According to PBE, Y₂PTe₂S [P-3m1] has an E_f of -0.85 eV per atom.